DFT results

We ran PET-OMat-S (machine-learned potential) on BaZnBiSb (I4/mmm) (remark: without LO-TO splitting) and found that its highest-frequency Γ mode without LO–TO splitting is 160 cm⁻¹. We ran Stillinger-Weber (force field) on Hg2Cd3SeTe4 (R3m) (remark: without LO-TO splitting) and found that its highest-frequency Γ mode without LO–TO splitting is 234 cm⁻¹. When In2NiIr2Hf3Mg (Amm2) is calculated with SevenNet-0 (machine-learned potential) (remark: doubtful: it relaxed to a cell whose proportions differ from the given one's by over 8%; without LO-TO splitting), the highest-frequency Γ mode without LO–TO splitting is 288 cm⁻¹. When the Y-Tl compound Y3Tl (Pm-3m) (+1.5% biaxial strain in the (111) plane) is calculated with hybrid DFT (HSE06) (remark: without LO-TO splitting), the highest-frequency Γ mode without LO–TO splitting is 166 cm⁻¹. When BeCd4Te5 (I-4) is calculated with PET-MAD-S 1.6 (machine-learned potential) (remark: without LO-TO splitting), the highest-frequency Γ mode without LO–TO splitting is 397 cm⁻¹. When CrAlF6 (chromium aluminum fluoride) (Fm-3m) is calculated with MACE-MPA-0 (machine-learned potential) (remark: without LO-TO splitting), the highest-frequency Γ mode without LO–TO splitting is 656 cm⁻¹. When NaCl-type ZnPo is calculated with DFT (LDA) (remark: without LO-TO splitting), the highest-frequency Γ mode without LO–TO splitting is 105 cm⁻¹. When ordered GaP0.5As0.5 (P3m1) (on the lattice of In2PAs) is calculated with GFN1-xTB (tight binding) (remark: without LO-TO splitting), the highest-frequency Γ mode without LO–TO splitting is 257 cm⁻¹. When La5As4Bi (I4/mmm) is calculated with DFT (PBEsol) (remark: without LO-TO splitting), the highest-frequency Γ mode without LO–TO splitting is 177 cm⁻¹. We ran PET-OMat-S+D3(BJ) (machine-learned potential) on Pb4H6Cl10Si4 (P-1) (remark: without LO-TO splitting) and found that its highest-frequency Γ mode without LO–TO splitting is 1713 cm⁻¹. We ran SevenNet-l3i5 (machine-learned potential) on NiTa2Ge2 (C2/m) (remark: without LO-TO splitting) and found that its highest-frequency Γ mode without LO–TO splitting is 309 cm⁻¹. When NaHg2InS4 (sodium mercury indium sulfide) (Cm) is calculated with PET-MAD-S 1.6 (machine-learned potential) (remark: without LO-TO splitting), the highest-frequency Γ mode without LO–TO splitting is 333 cm⁻¹. We ran MACE-MPA-0 (machine-learned potential) on the W-Fe compound WFe3 (P4/mmm) (remark: without LO-TO splitting) and found that its highest-frequency Γ mode without LO–TO splitting is 222 cm⁻¹. When Sc2KRbP2O (I4mm) is calculated with SevenNet-l3i5 (machine-learned potential) (remark: without LO-TO splitting), the highest-frequency Γ mode without LO–TO splitting is 357 cm⁻¹. When the Ru-Co-Ni compound Ru2Co2Ni (I4mm) is calculated with PET-OMat-S (machine-learned potential) (remark: without LO-TO splitting), the highest-frequency Γ mode without LO–TO splitting is 247 cm⁻¹. When CdTa4C2As (P-6m2) is calculated with SevenNet-0 (machine-learned potential) (remark: without LO-TO splitting), the highest-frequency Γ mode without LO–TO splitting is 498 cm⁻¹.